Formula & System & Theory & Remark & Result \\
\hline
CH3OH adsorbed on Ru(0001) precovered with 1.9 (MeCp) per nm² & 1.59 nm² cell & RPBE//rev-vdW-DF2 & the same calculation in rev-vdW-DF2 missed its lab check on clean surfaces & adsorption energy E$_{ads}$ (negative = bound) 0.07 eV \\
SiH$_{4}$* on Br-precovered Mo(321), 7.2 Br nm⁻² & surface cell area 1.11 nm² & RPBE//rev-vdW-DF2 & the same calculation in rev-vdW-DF2 missed its lab check on clean surfaces; an adsorbed state may be short-lived; it may split as it lands & adsorption energy E$_{ads}$ (negative = bound) 0.46 eV \\
Rh(acac)(cod) adsorbed on Rh(111) precovered with 5.7 CO per nm² & 1.57 nm² cell, acac: acetylacetonate, cod: 1,5-cyclooctadiene & r2SCAN+rVV10//rev-vdW-DF2 & the same calculation in rev-vdW-DF2 missed its lab check on clean surfaces; the slab's lower magnetic state isn't used & adsorption energy E$_{ads}$ (negative = bound) -3.75 eV; adsorption energy difference from the bare surface (positive if weaker) -0.37 eV \\
adsorbed CH$_{3}$OH on Me-amd-precovered (2.5 nm⁻²) Ir(111) & 1.61 nm² cell, Me-amd: N,N'-dimethylacetamidinate & rev-vdW-DF2 & this method missed its lab check on clean surfaces & adsorption energy E$_{ads}$ (negative = bound) -0.69 eV \\
SiH2I2 adsorbed on a free monolayer of WSe2 & coverage 0.66 per nm², intact & RPBE-D3//r2SCAN+rVV10 & not checked against measurements & adsorption energy (negative if bound) -0.56 eV \\
atomic chlorine adsorbed on the Si-terminated (111) surface of NiSi$_{2}$ with 7.8 preadsorbed CO per nm² & surface cell area 1.15 nm² & rev-vdW-DF2 & this method missed its lab check on clean surfaces; the layer rearranges into a lower form than its reference; an adsorbed state may be short-lived; the layer has a lower arrangement that the search missed; the layer is metastable & adsorption energy E$_{ads}$ (negative = bound) -3.47 eV \\
Al(N(CH3)2)3 adsorbed on Al-terminated RuAl(100) precovered with 22.3 Ru per nm² & surface cell area 1.61 nm² & optB88-vdW//rev-vdW-DF2 & the same calculation in rev-vdW-DF2 missed its lab check on clean surfaces; the program warned about an electronic state; the search may have missed a lower arrangement of the layer & adsorption energy E$_{ads}$ (negative = bound) -4.48 eV; adsorption energy difference from the bare surface (positive if weaker) -1.42 eV \\
C$_{2}$H$_{6}$ on the clean Ta-terminated (0001) surface of θ-TaN & molecularly adsorbed at 1.12 per nm² & vdW-DF2 & the same calculation in r2SCAN+rVV10 missed its lab check; the surface is metastable, as it has a lower form & adsorption energy (negative if bound) -0.18 eV \\
SiMe3Cl adsorbed on hydroxylated tetragonal SrTiO3(001), SrO-ended, with 3.3 OH that bridge two Sr and 3.3 lattice OH per nm² & molecularly adsorbed at 0.83 per nm² & r2SCAN+rVV10 & not checked against measurements; the real surface's reconstruction is left out; the surface is metastable, as it has a lower form; at best metastable, as a reacted form is lower in r2SCAN+rVV10 & adsorption energy (negative if bound) -0.62 eV \\
C$_{2}$H$_{6}$ on the clean rutile SnO$_{2}$(110) surface & molecularly adsorbed at 0.78 per nm² & rev-vdW-DF2//r2SCAN+rVV10 & depends on the slab's thickness & adsorption energy (negative if bound) -0.42 eV \\
MoF$_{5}$ adsorbed on the I-precovered (5.6 nm⁻²), Si-terminated (112) surface of tetragonal MoSi$_{2}$ & surface cell area 1.24 nm² & optB88-vdW//rev-vdW-DF2 & the same calculation in rev-vdW-DF2 missed its lab check on clean surfaces; the surface itself rearranges; the layer rearranges into a higher form than its reference, and a lower one may exist; the search may have missed a lower arrangement of the layer & adsorption energy E$_{ads}$ (negative = bound) -1.15 eV \\
Al(CH3CH(CH2)CH3)I2 adsorbed on Al/Cu-terminated η2-CuAl(001) (axes b < c < a) & - & RPBE//rev-vdW-DF2 & the same calculation in rev-vdW-DF2 missed its lab check & adsorption energy E$_{ads}$ (negative = bound) -1.15 eV; ΔE$_{f}$ [Al(s), CH$_{4}$(g), HI(g), H$_{2}$(g) reference] 0.09 eV \\